Computed values

1. Sr-Au-Zn compound Sr6AuZn (#139): r2SCAN states at the Fermi level per eV per atom of its element (Sr 4d) 0.54, states at the Fermi level per eV per atom of its element (Au 5d) 0.054, states at the Fermi level per eV per atom of its element (Zn 3d) 0.005
2. NaCl-type neptunium nitride: r2SCAN states at the Fermi level per eV per atom of its element (Np 6d) 0.26, states at the Fermi level per eV per atom of its element (Np 5f) 0.90, states at the Fermi level per eV per atom of its element (N 2p) 0.043
3. Sr-La-Rh compound Sr2LaRh (#129): r2SCAN states at the Fermi level per eV per atom of its element (Sr 4d) 0.47, states at the Fermi level per eV per atom of its element (La 5d) 0.46, states at the Fermi level per eV per atom of its element (La 4f) 0.045, states at the Fermi level per eV per atom of its element (Rh 4d) 0.11